Simulation summary

Calculations on silver hopping between interstitial positions in cubic Sc₂O₃ (path: the lowest for long-range travel, charge +1) with DFT-PBEsol (remark: a rival form or path lies close; not checked against measurements) yield a migration volume (positive if pressure raises the barrier) of 3.8 Å³, a slope of the migration barrier with tensile biaxial strain in the (001) plane (minimum over orientations) of -57 meV/%, a slope of the migration barrier with tensile biaxial strain in the (001) plane (maximum over orientations) of -25 meV/%, a slope of the migration barrier with tensile strain under uniaxial stress along [110] (minimum over orientations) of -74 meV/% and a slope of the migration barrier with tensile strain under uniaxial stress along [110] (maximum over orientations) of 56 meV/%.